DFT results

At the transition-state theory on optB88-vdW//r2SCAN+rVV10 level, the reaction OH* + Hacac → acac* + H2O (Hacac = acetylacetone (enol)) on SiOCH model surface of methylated a-SiO$_{2}$ (2.8 Si-CH$_{3}$/nm², 1.4 OH/nm²) (1.45 nm² slab cell, gas phase at 10 Pa) (remark: r2SCAN+rVV10 missed its lab check on sticking probabilities; a higher saddle may lie on the way; a lower path may exist; one patch of a glass that a learned potential made; the slab may have a lower form) shows a Arrhenius activation energy of the reaction from the adsorbed state (250 °C) of 1.40 eV, a log10 of the rate constant of the reaction from the adsorbed state in s⁻¹ (250 °C) of -1.4, a log10 of the reverse rate constant in s⁻¹ (250 °C) of 8.1 and a log10 of the reaction probability per collision (250 °C) of -10.3.